According to r2SCAN meta-GGA, the manganese scandium sulfide MnSc₃S₆ (space group R3) has a calculated E_gap of 0.00 eV.

According to HSE06 hybrid DFT, Mg₂SiSe₄ (space group Pnma) has a calculated E_gap of 3.07 eV.

According to HSE06 hybrid DFT, the calcium ruthenium fluoride CaRuF₆ (space group P312) has a calculated E_gap of 2.56 eV.

According to HSE06 hybrid DFT, LiVO2 (space group C2/m) has a calculated E_gap of 2.39 eV.

At the HSE06 hybrid DFT level, MnAl₂I₂Cl₆ (space group C2/m) shows a calculated E_gap of 4.73 eV.

According to HSE06 hybrid DFT, the cesium rubidium palladium fluoride CsRb₂PdF₅ (space group P4/mbm) has a calculated E_gap of 4.70 eV.

According to r2SCAN+rVV10, the rubidium cerium iodide Rb₂CeI₆ (space group P2₁/c) has a calculated E_gap of 1.09 eV.

At the r2SCAN meta-GGA level, the niobium manganese arsenide NbMnAs (space group P6̄2m) shows a calculated E_gap of 0.00 eV.

At the r2SCAN meta-GGA level, the radium lutetium ruthenium oxide Ra₂LuRuO₆ (space group Fm3̄m) shows a calculated E_gap of 0.95 eV.

According to r2SCAN meta-GGA, K3EuV2O8 (space group P21/m) has a calculated E_gap of 0.63 eV.

At the HSE06 hybrid DFT level, BiAlSeCl₄ (space group I4̄) shows a calculated E_gap of 3.42 eV.

According to HSE06 hybrid DFT, NaEr(PO₄)F (space group C2/m) (remark: 4f levels left out) has a calculated E_gap of 7.55 eV.

According to r2SCAN+rVV10, the potassium lithium neptunium telluride K₂Li₂NpTe₄ (space group C2/m) has a calculated E_gap of 0.89 eV.

At the GW (G0W0 from r2SCAN) level, Al4Sb3As (space group P-43m) shows a calculated E_gap of 1.70 eV.

At the HSE06 hybrid DFT level, the silver rhenium chloride AgReCl₄ (space group P1̄) shows a calculated E_gap of 2.40 eV.

According to HSE06 hybrid DFT, the francium sulfide Fr₂S₃ (space group Cmc2₁) has a calculated E_gap of 2.37 eV.